Computed values

tetragonal ScFeZnGa4 (P4/mmm, No. 123)
functional: r²SCAN
net magnetic moment μ: 0.0 Bohr magnetons per atom

trigonal LiSc2Cu3P4 (P3m1, No. 156)
functional: r2SCAN+rVV10, for the best-conducting or the mean polarisation
remark: above a zero of ε1 at 1.57 eV that is too damped to count
lowest plasmon energy (best-conducting or mean polarization): 18.57 eV